Calculated properties

1. 4H-SiC, pair made of a vanadium atom occupying a Si lattice site and the C vacancy, C on h and Si on k, m = 0 μB at charge -1, m = 1 μB at charge -2, q = -1 in a metastable configuration: DD-r²SCAN (remark: may be a broken-symmetry spin state; such values missed their lab check) spectral width of the emission at T = 0 K (e⁻ capture, initial q = -1) 0.38 eV, FWHM at 0 K of the luminescence from hole capture by a centre of charge -2 0.38 eV
2. GaN, pair made of the Ga vacancy and interstitial F, spin state with total moment 2 μB for defect charge 0 and 1 μB for defect charge -1: hybrid DFT (HSE06) (remark: the same atoms are lower as another defect; the spin is unsure; such values missed their lab check) FWHM at 0 K of the luminescence from hole capture by a centre of charge -1 0.32 eV
3. rutile GeO2, N atom occupying an O lattice site, total magnetic moment 1 μB for q = +4 and 0 μB for q = +3, metastable configuration at q = +3: DD-r²SCAN (remark: it has rearranged away from the named sites; the same atoms are lower as another defect; one charge is never the lowest (negative U); such values missed their lab check) spectral width of the emission at T = 0 K (e⁻ capture, initial q = +4) 0.75 eV
4. monoclinic HfO2 [P21/c, no. 14], pair made of a Sn atom occupying a Hf lattice site and interstitial Li, spin state with total moment 0 μB for defect charge +1 and 1 μB for defect charge 0: hybrid DFT (HSE06) (remark: one charge is never the lowest (negative U); the host also self-traps holes; such values missed their lab check) FWHM at 0 K of the luminescence from hole capture by a centre of charge 0 0.60 eV
5. α-quartz SiO2 [P3221, no. 154], pair made of a C atom occupying a Si lattice site and interstitial H, total magnetic moment 1 μB for q = 0 and 0 μB for q = -1, metastable configuration at q = 0: hybrid DFT (HSE06) (remark: one charge is never the lowest (negative U); such values missed their lab check) FWHM at 0 K of the luminescence from hole capture by a centre of charge -1 0.63 eV
6. C [Fd-3m, no. 227], substitutional Mg atom, spin state with total moment 2 μB for defect charge 0 and 1 μB for defect charge -1: DD-r²SCAN (remark: such values missed their lab check) spectral width of the emission at T = 0 K (e⁻ capture, initial q = 0) 0.26 eV, FWHM at 0 K of the luminescence from hole capture by a centre of charge -1 0.25 eV
7. wurtzite ZnO [P63mc], Ag on Zn's site next to a vacancy of O, net spin 1 μB at charge +2 and 0 μB at charge +1: DD-r²SCAN (remark: such values missed their lab check) spectral width of the emission at T = 0 K (e⁻ capture, initial q = +2) 0.34 eV
8. monoclinic ZrO2, Ba atom occupying a Zr lattice site, spin state with total moment 1 μB for defect charge +1 and 0 μB for defect charge 0: HISS (remark: the same atoms are lower as another defect; such values missed their lab check) spectral width of the emission at T = 0 K (e⁻ capture, initial q = +1) 0.63 eV
9. beta-Ga2O3 [C2/m], S on O's site next to interstitial H, on the O site with 3 Ga neighbours at a mean 1.91 Å, net spin 1 μB at charge +2 and 0 μB at charge +1: HISS (remark: one charge is never the lowest (negative U); the pair isn't bound at some charges; such values missed their lab check) spectral width of the emission at T = 0 K (e⁻ capture, initial q = +2) 0.52 eV
10. AlN, pair made of a Si atom occupying an Al lattice site and the Al vacancy, spin state with total moment 3 μB for defect charge +1 and 2 μB for defect charge 0: DFT (r2SCAN) (remark: the spin is unsure; such values missed their lab check) spectral width of the emission at T = 0 K (e⁻ capture, initial q = +1) 0.44 eV
11. beta-Si3N4, pair made of a C atom occupying a Si lattice site and a C atom occupying a Si lattice site, total magnetic moment 0 μB for q = 0 and 1 μB for q = -1, metastable configuration at q = 0: DD-r²SCAN (remark: one charge is never the lowest (negative U); the pair isn't bound at some charges; such values missed their lab check) spectral width of the emission at T = 0 K (e⁻ capture, initial q = 0) 0.66 eV, FWHM at 0 K of the luminescence from hole capture by a centre of charge -1 0.74 eV
12. cubic Y2O3, Sb atom occupying an Y lattice site, yttrium site having 6 oxygen neighbours, mean distance 2.28 Å, excess of spin-up over spin-down worth 0 μB at charge -2 and 1 μB at charge -3: DFT (r2SCAN) (remark: it has rearranged away from the named sites; one charge is never the lowest (negative U); one vibration describes it poorly; one charge would lose its carrier to a band; the host also self-traps holes; such values missed their lab check) FWHM at 0 K of the luminescence from hole capture by a centre of charge -3 0.42 eV
13. diamond cubic Si [Fd-3m], Bi on Si's site next to S on Si's site, net spin 0 μB at charge +1 and 1 μB at charge 0: DFT (r2SCAN) (remark: it has rearranged away from the named sites; depends on the cell's size; such values missed their lab check) FWHM at 0 K of the luminescence from hole capture by a centre of charge 0 0.08 eV
14. alpha-Al2O3 [R-3c, no. 167], pair made of a N atom occupying an O lattice site and the O vacancy, total magnetic moment 1 μB for q = +2 and 0 μB for q = +1, metastable configuration at q = +1: DD-r²SCAN (remark: such values missed their lab check) spectral width of the emission at T = 0 K (e⁻ capture, initial q = +2) 0.80 eV, FWHM at 0 K of the luminescence from hole capture by a centre of charge +1 0.80 eV
15. HfZrO4 [Pc], Sc on Hf's site next to a vacancy of O, on the O site with 2 Hf + 2 Zr neighbours at a mean 2.19 Å, net spin 1 μB at charge -2 and 0 μB at charge -3, in a metastable form at charge -3: DFT (r2SCAN) (remark: the pair isn't bound at some charges; one charge would lose its carrier to a band; the host also self-traps holes; such values missed their lab check) FWHM at 0 K of the luminescence from hole capture by a centre of charge -3 0.45 eV
16. MgO, Pb atom occupying a Mg lattice site, spin state with total moment 1 μB for defect charge +1 and 0 μB for defect charge 0: DFT (r2SCAN) (remark: such values missed their lab check) spectral width of the emission at T = 0 K (e⁻ capture, initial q = +1) 0.74 eV, FWHM at 0 K of the luminescence from hole capture by a centre of charge 0 0.68 eV